Q: What does HSE06 give for the vacancy–hydrogen complex (V_Ga–Hᵢ) in indium gallium zinc oxide (InGaZnO₄) in P2/m (Ga and Zn ordered in rows, charge -1, spin 1/2, about C1 symmetry, nucleus: Zn with 4 O at 1.96 to 2.00 Å, 2.0 Å from the atom with the most spin) (remark: this charge is never the stable one; the isotropic part lacks core polarization)?
A: The isotropic ⁶⁷Zn hyperfine coupling a is -15.8 MHz and the axial ⁶⁷Zn hyperfine coupling b (A∥ = a + 2b) is -1.26 MHz.

Q: What does HSE06 give for C on O's site in wurtzite ZnO in P63mc (charge +1, spin 3/2, about C3v symmetry, nucleus: Zn with 4 O at 1.96 to 1.98 Å, 3.8 Å from the atom with the most spin, mean of 3 alike) (remark: this charge is never the stable one; the isotropic part lacks core polarization)?
A: The isotropic ⁶⁷Zn hyperfine coupling a is -0.73 MHz and the axial ⁶⁷Zn hyperfine coupling b (A∥ = a + 2b) is 0.06 MHz.

Task: estimate the r2SCAN on HSE06 geometries result for Zn on Si's site next to interstitial Cu in diamond cubic Si in Fd-3m (charge +1, spin 1, about C3v symmetry, nucleus: Zn with 4 Si at 2.27 to 2.56 Å and 1 Cu at 2.34 Å, part of the defect, 2.55 Å from the atom with the most spin) (remark: the ground state is unsure; probably depends on the cell's size; rough, as it's sensitive to the k-mesh; the isotropic part lacks core polarization).
Answer: isotropic ⁶⁷Zn hyperfine coupling a -4.68 MHz and axial ⁶⁷Zn hyperfine coupling b (A∥ = a + 2b) -2.99 MHz